DFT results

TiTaAl4 (Amm2) was studied in r2SCAN+SOC, where its average DOS within approximately ±0.2 eV of the Fermi level equals 0.391 states/eV per atom.

CoSi (cobalt monosilicide) (Pnma) (-2.4% (001) biaxial strain) was studied in SCAN, where its average DOS within approximately ±0.2 eV of the Fermi level equals 0.384 states/eV per atom.